First-principles data

formula; symmetry; case; method; remark; result
a-Si3N4 with 4.3 NH2/nm² and 4.3 NH/nm²; -; "N atom (bonded to 2 C and Zr; one of 2 alike) of intact adsorbed ZrCp(NMe2)3, areal coverage of 0.86 per square nanometer"; PBEsol ΔSCF on r²SCAN+rVV10 geometries; "not checked against measurements; one small patch, and a learned potential made the glass; the surface is metastable, as it has a lower form; partly dissociated, with a bond stretched by over 18%; a bond of the surface opens"; N 1s core-level shift relative to N bonded to 2 C and Zr in gas-phase ZrCp(NMe2)3 -0.58 eV
hydroxyl-covered (0001) face of alpha-Al2O3 with 15.3 bridged OH groups/nm²; -; "band of the O-H stretch of hydrogen-bonded OH bonded to two Al (the 2nd highest in wavenumber of 3 such; one mode per cell) at the reacting site after the step O-H* + SiMe3Cl → O-SiMe3* + HCl, simulation cell of 1.4 nm²"; PBEsol; "not checked against measurements; the product may have lower forms; rough, from few k-points"; infrared band strength per cell, summed over the two in-plane axes 710 km/mol
ZnInGaO4; R3m; P on Ga's site, ordered model, charge +2; PBEsol; its small supercell probably lowers the symmetry; "radial distance R of the 3 nearest O atoms from P 1.62 angstrom; stretching force constant between phosphorus and each of its 3 nearest oxygen atoms 16.4 eV/Å²; interatomic distance r(P–O) to the 4th closest O atom 1.75 angstrom; P–O stretching force constant for the 4th nearest O atom 2.1 eV/Å²; interatomic distance r(P–O) to the 5th closest O atom 1.81 angstrom; P–O stretching force constant for the 5th nearest O atom -0.4 eV/Å²"
YAl3N4; Cm; Mo on Y's site, an ordered alloy; HSE06; -; maximum stable charge state, q_max 3 e
gaseous AlOF; -; name: fluorooxoaluminium; ωB97X-D3(BJ); -; "harmonic frequency 1 of 4 (lowest to highest) 215 cm-1; harmonic frequency 2 of 4 (lowest to highest) 221 cm-1; harmonic frequency 3 of 4 (lowest to highest) 754 cm-1; harmonic frequency 4 of 4 (lowest to highest) 1197 cm-1"
reaction Ir(CH2CHCHCH2)(Cp)* + O* → Ir(Cp)* + CH2CHCH(CH2)O* on Ir(111); -; -; RPBE//rev-vdW-DF2; "the path may rise further; only an estimate, as no saddle converged"; activation energy relative to the separately adsorbed reactants 0.96 eV
gas-phase reaction Ir(hfac)(CO)2 → Ir(hfac)(CO) + CO; -; hfac: hexafluoroacetylacetonate; RPBE//PBE0-D3(BJ); not checked against measurements; reaction enthalpy Δ_rH at T = 298 K 268.5 kJ mol⁻¹
MoBr4/SiH3CH3 thermal ALD of Mo3Si (MoBr4 dosed first) on Si-terminated Mo3Si(110); -; doses: 10 Pa for 2 s then 100 Pa for 10 s, with 5 s purges; a mean-field microkinetic model on r²SCAN+rVV10//rev-vdW-DF2 (worse than guessing on published processes); "this model missed its lab check; growth from the precursor alone may be false; saturation is unsure, as dense layers rebuild the surface; no growth of Mo3Si, with solid C favoured; that may be false, as this functional puts deposition too far uphill; not yet steady"; "net Mo growth per cycle at 100 °C 0.00 atoms/nm²; net Si growth per cycle at 100 °C 0.010 atoms/nm²; net Mo growth per cycle at 200 °C 0.00 atoms/nm²; net Si growth per cycle at 200 °C 0.00 atoms/nm²"
the gas-phase reaction Si(CH3)2(N(CH3)2)2 + cyclo[CH2SiH2CH2SiH2] → Si(CH3)2(N(CH3)2)(CH2SiH2CH2SiH2N(CH3)2); -; "second reactant: a molecular model of a carbosilane ring of two Si; surface modeled: a low-k organosilicate"; PW6B95-D3(BJ)//ωB97X-D3(BJ); not checked against measurements; 298 K activation enthalpy for the singlet channel measured from the separated-reactant asymptote 139.3 kJ mol⁻¹
amorphous In-Ga-Zn-O (In:Ga:Zn = 2:1:1); -; "O atom (bonded to 2 In and 1 Ga; 3.20 Å from the defect) at an O vacancy (charge +2; the missing O was bonded to 2 In and 1 Ga; nearest metals In at 2.3 Å, Ga at 2.4 Å, In at 2.4 Å, In at 2.7 Å and Ga at 3.5 Å)"; r2SCAN; "such values missed their lab check; a learned potential made the glass; includes a lasting rearrangement of the glass"; "¹⁷O quadrupolar coupling constant C_Q 6.03 MHz; EFG asymmetry parameter η 0.42"
zinc-blende GaP; F-43m; interstitial Ga, charge 0, spin 1/2, about Cs symmetry, nucleus: P with 4 Ga at 2.33 to 2.36 Å, 5.16 Å from the atom with the most spin; PBEsol on HSE06 geometries; "this charge is never the stable one; the state is in doubt"; atomic spin population (Voronoi partitioning) 0.013 electrons
tetragonal (P42/nmc) phase of Hf0.5Zr0.5O2 doped with Tb on 12.5% of cation sites, with 3.12% of the O sites vacant for charge compensation; -; relaxed lattice parameters and positions (zero stress), one Hf14Zr14Tb4O62 SQS, no configurational averaging; r²SCAN+rVV10; "this method missed its lab check; the tetragonal cell is distorted, and is tetragonal only on average; nearer to cubic than to tetragonal"; "orientationally averaged static dielectric constant, clamped cell 29.8; lowest principal low-frequency permittivity at constant strain, electronic plus ionic 25.2; intermediate principal value of the clamped static dielectric tensor 30.9; ε_max^S (static, largest principal value) 33.3"
amorphous In-Zn-O with In:Zn = 2:1; -; "In atom (bonded to 4 O; 2.74 Å from the defect) at interstitial H (charge -1; as H on metal; nearest metals In at 1.8 Å, In at 2.1 Å, In at 2.7 Å, Zn at 3.1 Å and Zn at 3.4 Å)"; LAK on r²SCAN geometries; "such values missed their lab check, which had only other elements; a learned potential made the glass; usually not the lowest form at this charge; the sign means little, as η is near 1"; quadrupole coupling constant C_Q of ¹¹⁵In -194 MHz
an intermediate of the gas-phase silylation Rh(hfac)(CO)2 + Si2H6 → Rh(SiH3)(CO)2 + SiH3OC(CF3)(CHC(CF3)(O)); -; "singlet, whose only reacting bonds are the old Rh-O and the new Rh-Si; hfac: hexafluoroacetylacetonate"; ωB97M-V//ωB97X-D3(BJ); not checked against measurements; H − H(separated reactants) at 298 K -48.1 kJ mol⁻¹
clean W(110); -; "reaction AlMe2(OiPr) → AlC4H10O* + CH3* (AlMe2(OiPr) = isopropoxodimethylaluminium) at a full inhibitor layer of butanethiol (bound by BuSH → C4H9* + S* + ½ H2; 2.7 per nm²), less one molecule per cell,, 1.48 nm² supercell, gas pressure 10 Pa"; transition-state theory on r²SCAN+rVV10; "not checked against measurements; the product can fall back, so it assumes a further step that takes 1 s; with estimated vibrations"; "log₁₀ of the net reaction rate per surface site (s⁻¹) at 150 °C, side reactions ignored 0.1; log₁₀ of the net reaction rate per surface site (s⁻¹) at 250 °C, side reactions ignored 0.1; log₁₀ of the net reaction rate per surface site (s⁻¹) at 350 °C, side reactions ignored 0.1"
a 3-atom W cluster on TiN(111), with a full layer of NH in the places of the next N; -; lowest form found, unreacted with the surface; RPBE; "the same calculation in r2SCAN+rVV10 missed its lab check; rests on an intact structure that is metastable against reacting with the surface; an idealized termination"; "average adatom–adatom binding energy per atom of the cluster, isolated-adatom reference (positive = attractive) 0.71 eV; adatom detachment energy (one atom, final state an isolated adatom) 1.34 eV; E/atom above the bulk metal 3.21 eV; per-atom atomization energy of the supported cluster, to free atoms and the bare surface 4.45 eV"
the third transition state in the aqueous cleavage of the Ta-O bond of TaO(OH)2-OTaO(OH)2 (a cluster model of Ta2O5) by HF2⁻ with NH4⁺; -; "3 further explicit waters, etchant at 1 mol/L, its parts already together, a path on which the metal first binds the new group; at this point: 3 H transfers"; B3LYP-D4/C-PCM; -; "Ta–O(leaving group) distance 2.005 angstrom; imaginary frequency magnitude 478 cm-1"
Si vacancy near the SiO2/4H-SiC interface, with SiO2 on both polar faces; -; 1.3 Å from the SiO2/4H-SiC(000-1) interface (C face, interface 2), on the SiC side, site bonded to 4 C; HSE06; "one site in one model; the defect moves or rebonds away from this site; this method missed its lab check"; "ε_vert(+2 → +1) − E_VBM of 4H-SiC 1.63 eV; energy gained by relaxing the defect in charge state +1 from the geometry of charge state +2 0.43 eV; ε_vert(+1 → +2) − E_VBM of 4H-SiC 0.74 eV; energy gained by relaxing the defect in charge state +2 from the geometry of charge state +1 0.45 eV; offset ΔQ of the potential energy minima in the configuration coordinate diagram, +2/+1 0.8 amu^½ Å"
clean Rh(111); -; C atom (bonded to 3 H and N) of intact adsorbed MeNH2, areal coverage of 1.01 per square nanometer; PBEsol ΔSCF on r²SCAN+rVV10 geometries; not checked against measurements; core-level C 1s binding-energy shift (relative to C bonded to 3 H and N in gaseous MeNH2, after adding the adsorbate-free surface's work function) -0.77 eV
aqueous cleavage of the Si-O bond of SiF3-OSO2OH (a cluster model of SiO2 in sulfuric acid) by water (helped by H3PO4); -; microsolvated by 3 extra waters, 1 mol/L etchant, associative route; LC-ωPBE-D3(BJ)/SMD//B3LYP-D4; "this method missed its lab check; the change with temperature is unreliable; a lower path may exist"; "log10(k_Eyring/s⁻¹) per bond at 80 °C with 1 mol/L etchant 7.6; log10(k_Eyring/s⁻¹) per bond at 160 °C with 1 mol/L etchant 8.8"
AlMe2Cl adsorbed on bare tetragonal W2N(001), of the β-Mo2N type; -; coverage 0.68 per nm², intact; r²SCAN+rVV10; "this method missed its lab check; the surface is metastable, as it has a lower form"; adsorption energy with respect to 1/2 (AlMe2Cl)2(g) -2.49 eV
CO on Ru(0001); -; -; rev-vdW-DF2; this method missed its lab check on binding energies; "Gibbs adsorption energy within the harmonic approximation at 200 °C and 10 Pa -0.89 eV; Gibbs adsorption energy within the harmonic approximation at 300 °C and 10 Pa -0.66 eV; Gibbs adsorption energy within the harmonic approximation at 400 °C and 10 Pa -0.44 eV"
amorphous In-Ga-Zn-O (In:Ga:Zn = 1:3:6); -; O atom (bonded to 1 In, 1 Ga and 2 Zn at 1.85 to 2.63 Å), melt-quench model no. 2, without defects; HSE06 on r²SCAN geometries; "such values missed their lab check; a learned potential made the glass"; ¹⁷O quadrupolar coupling constant C_Q 3.00 MHz
Si at the coincidence interface of Rh(111) with β-Si3N4(0001); -; substituting on the most open Rh site, one solute atom per 1.56 nm², matched at 25:3 surface cells, rotated by 30°, Si3N4 strained by 2% and 2%; r2SCAN; "not checked against measurements; an idealized interface, with no sites tried inside the Si3N4"; impurity segregation energy with respect to the substitutional position in bulk Rh (negative = attractive) -0.38 eV